## HfSnS₄ (space group P-3m1, no. 164), +1% biaxial strain in the (0001) plane
LDA results
elastic strain energy: 2.046 meV/atom
⟨σ∥⟩ (tension positive): 1.627 GPa

## CsVS₂ (space group C2/c, no. 15), -3% uniaxial strain along [010]
SevenNet-l3i5 (machine-learned potential) results
elastic strain energy: 1.292 meV/atom
uniaxial stress (tension positive): -0.443 GPa

## Ti₂Bi (space group I4/mmm, no. 139), +3% biaxial strain in the (100) plane
PET-OMat-S (machine-learned potential) results
elastic strain energy: 11.14 meV/atom
⟨σ∥⟩ (tension positive): 2.782 GPa

## Ag₄SnSb (space group P4/mmm, no. 123), +0.5% biaxial strain in the (110) plane
HSE results
remark: doubtful: the k-mesh, or the interpolation on it, may be too coarse
elastic strain energy: -0.086 meV/atom
⟨σ∥⟩ (tension positive): -0.016 GPa